{"formula": "yttrium scandium nitride YSc4N5", "sg": "I4/m", "case": "(100)-oriented surface, d_slab = 14.4 Å", "xc": "DFT-LDA", "remark": "doubtful: it includes the strain energy of another functional's geometry", "E_surf [J m⁻²]": 1.87}
{"formula": "Mn2Cl2BrI", "sg": "Cm", "case": "indium atom occupying a manganese lattice site (next to 3 Br and 3 Cl), substituted fraction x = 1/8", "xc": "HSE06 hybrid DFT", "remark": "doubtful: the moment doesn't fit the electron count, so bands are partly filled on this k-mesh", "theoretical maximum bandgap in the neighbourhood of the Fermi energy [eV]": 1.584, "theoretical E_gap (HOMO-LUMO) [eV]": 0.000, "net spin magnetic moment per cell [Bohr magnetons]": 4.5, "largest atomic spin magnetic moment [Bohr magnetons]": 4.566}
{"formula": "intermetallic TiCu2Ga", "sg": "Fm-3m", "case": "platinum atom occupying a copper lattice site, substituted fraction x = 1/16", "xc": "MACE-MPA-0 (machine-learned potential)", "substitution energy [eV]": -1.23}
{"formula": "CdAlMo8Ge2C4", "sg": "Imm2", "xc": "r²SCAN+rVV10", "remark": "doubtful: it includes the strain energy of another functional's geometry", "energy relative to the composition-weighted average of Mo4AlGeC2 and Mo4CdGeC2 in their P-6m2 forms [meV/atom]": 5.611}
{"formula": "Ni6Ge2Si", "sg": "P-62m", "xc": "r2SCAN meta-GGA", "remark": "doubtful: it includes the strain energy of another functional's geometry", "formation energy per atom [eV per atom]": -0.38}
{"formula": "Ti2Rh", "sg": "I4/mmm", "case": "(110) surface, 10.7 Å film", "xc": "HISS", "remark": "doubtful: it includes the strain energy of another functional's geometry", "E_surf [J m⁻²]": 2.47}
{"formula": "Ca2CuGe2", "sg": "C2/m", "xc": "BEEF-vdW", "electronic DOS in a window of about ±0.4 eV centered on the Fermi energy [states/eV per atom]": 0.349}
{"formula": "hafnium aluminum boride Hf2AlB6", "sg": "P6/mmm", "xc": "PET-OMat-S (machine-learned potential)", "Hill-averaged shear modulus GH [GPa]": 174.8, "isotropic Young's modulus in the Voigt–Reuss–Hill (VRH) scheme [GPa]": 410.6, "elastic constant C11 [GPa]": 502.3, "elastic constant C12 [GPa]": 77.67, "elastic constant C13 [GPa]": 97.34, "elastic constant C33 [GPa]": 358.0}
{"formula": "zinc aluminum oxide ZnAl4O7", "sg": "C2/c", "case": "neutral zinc-on-aluminum antisite (site 2 of 2), supercell of 48 atoms", "xc": "HSE06 hybrid DFT", "theoretical maximum bandgap in the neighbourhood of the Fermi energy [eV]": 3.535, "theoretical E_gap (HOMO-LUMO) [eV]": 1.720, "net spin magnetic moment per cell [Bohr magnetons]": 1, "largest atomic spin magnetic moment [Bohr magnetons]": 0.704}
{"formula": "NiRu2GeSi2", "sg": "P4/mmm", "xc": "MACE-MPA-0 (machine-learned potential)", "mean atomic volume [Å^3/atom]": 12.5}
{"formula": "intermetallic Zr4Ti4Cu3Ag", "sg": "Cm", "xc": "r2SCAN meta-GGA", "mean atomic volume [Å^3/atom]": 17.8}
{"formula": "intermetallic Sc4NbCo5", "sg": "P4/mmm", "xc": "HISS", "electronic DOS in a window of about ±0.2 eV centered on the Fermi energy [states/eV per atom]": 0.308, "spin polarisation of the electronic states near the Fermi level [%]": 31.58, "largest atomic spin magnetic moment [Bohr magnetons]": 1.717}
{"formula": "Mg4CuO5", "sg": "I4/mmm", "xc": "DFT-LDA", "remark": "doubtful: the run may have ended in a false, metastable or unconverged electronic or spin state", "electronic DOS in a window of about ±0.2 eV centered on the Fermi energy [states/eV per atom]": 0.303, "largest atomic spin magnetic moment [Bohr magnetons]": 0.000}
{"formula": "Ru3TiSc2Li2O12", "sg": "P1", "xc": "r2SCAN meta-GGA", "remark": "doubtful: the cell and its end members may not have kept one structure", "energy relative to the composition-weighted average of LiScTi2O6 and LiScRu2O6 in their Pmc21 forms [meV/atom]": -19.48}
{"formula": "Al5PAsSb3", "sg": "R3m", "case": "Ge substituting for Al (next to 3 P and 1 Sb), 1 in 20", "xc": "BLYP", "remark": "doubtful: the moment doesn't fit the electron count, so bands are partly filled on this k-mesh", "theoretical E_gap (HOMO-LUMO) [eV]": 0.000}
{"formula": "Ag3Cl4F2", "sg": "Imm2", "xc": "SCAN+rVV10", "electronic DOS in a window of about ±0.4 eV centered on the Fermi energy [states/eV per atom]": 0.637}